amorphous InGaZnO4 of low density (5.53 g/cm³), O atom (bonded to 2 In, 1 Ga and 1 Zn at 1.98 to 2.30 Å), defect-free, quenched sample 7 by DFT (r2SCAN) (remark: such values missed their lab check; a learned potential made the glass) => C_Q(¹⁷O) 3.10 MHz, EFG asymmetry parameter η 0.62